Calculated properties

compound  symmetry  theory  result
cubic Bi<sub>4</sub>Ba<sub>3</sub>O<sub>12</sub>  Im-3  DFT (PBEsol)  logarithmic mean energy of the phonons that couple 37.4 meV; London penetration depth without defects 85 nm; coherence length without defects 380 nm; spread of the superconducting gap over the Fermi surface 17 %; product of λ and the phonons' mean square energy 1016 meV²
(1 1 6)-oriented tetragonal Be<sub>5</sub>CdSe<sub>6</sub> surface  P-4m2  DFT (r2SCAN)  ionization potential 6.08 eV